DFT results

| crystal | system | functional | remark | ΔRA relative to the clean boundary [fΩ m²] | specific resistance (resistance × area) [fΩ m²] | ⟨R⟩ for electrons impinging from the (1 -5 5) grain [%] | ⟨R⟩ for electrons impinging from the (-7 -1 1) grain [%] | Landauer conductance per unit cross-sectional area [×10¹⁵ S/m²] |
|---|---|---|---|---|---|---|---|---|
| C interstitial at the asymmetric Σ17 (1 -5 5)/(-7 -1 1) grain boundary in bcc Mo (misorientation 61.9°) | site ranked 2 of 64 by stability with a machine-learned interatomic potential (1 = most stable), 0.71 solute atoms/nm² | LAK + Landauer transport | the same calculation in r2SCAN missed its lab check on pure metals' clean boundaries | -0.008 | 1.02 | 52.8 | 55.6 | 0.5332 |